TiVNi2Si3Ge in C2/m; DFT-PBEsol; mean atomic volume 12.5 Å³/atom
CsAlSe2 in C2/c, (001) surface, 22.2 Å film; DFT-r2SCAN; γ_surf 0.46 J/m²
CuMgSi2SrZn in C2/m, monoclinic; DFT-PBEsol; calculated density 4.430 g/cm3; average nearest-neighbour interatomic distance 2.576 Å; lattice constant a 16.47 Å; unit-cell parameter b 4.163 Å; cell parameter along the c axis 7.213 Å; conventional-cell β 115.8 degrees
Mn3Rh2Pt in P-3m1, (10-10) surface, 3.7 Å film; DFT-PBEsol; magnetic moment per atom 2.17 μB per atom
CdO6Sr2Te in C2/m, monoclinic, (010) surface, film thickness 11.5 Å; mBEEF; conduction band minimum below the vacuum level 4.61 eV
SSc5Se4 in I4/m, tetragonal, tellurium on the selenium site, site fraction 1/12; MACE-MPA-0 (machine-learned potential); energy of substitution 1.10 eV
cooperite (PtS), silicon on the sulfur site, site fraction 1/16; DD-RSH-CAM; computed maximum gap around the Fermi energy 0.619 eV; computed occupied-unoccupied gap 0.514 eV; total magnetization of the cell 1.99 μ_B; maximum local spin moment 0.182 μ_B [measured: undoped PtS (P42/mmc): band gap = 0.64 eV (thermal gap)]
Th3P4-type N4Zr3, neutral fluorine interstitial, 28-atom host supercell, Zr-rich regime; DFT-r2SCAN; formation energy 1.01 eV
Fe4Ge in I4/m, (110) surface, 8.7 Å film; DFT-HSE06; computed bandgap energy 0.00 eV
Fe2Pt5Pd5 in C2/m, neutral Pd vacancy (next to 2 Fe, 4 Pd and 6 Pt), 36-atom cell, from the pure elements; DFT-PBEsol; formation energy 1.41 eV
layered LiNbO2, selenium on the oxygen site, 6.25% Se substitution; DFT-HSE06; computed maximum gap around the Fermi energy 2.101 eV; computed occupied-unoccupied gap 2.101 eV
Fe5Pd2Pt5 in C2/m, monoclinic; DFT-r2SCAN; magnetic moment per atom 1.50 μB per atom
BaNi2Si in Pmmn, orthorhombic; DFT-r2SCAN; density of states within about 0.2 eV of the Fermi energy 0.443 states/eV per atom
B2F2O3Sn in P31m, trigonal, aluminum on the tin site, site fraction 1/8; vdW-DF (remark: doubtful: it includes the strain energy of another functional's geometry); energy of substitution -0.27 eV
Al3Ru2 in I4/mmm, tetragonal, platinum on the ruthenium site, site fraction 1/10; BLYP; density of states within about 0.4 eV of the Fermi energy 0.240 states/eV per atom
C2UW in Pnma, orthorhombic; SCAN+rVV10; computed bandgap energy 0.00 eV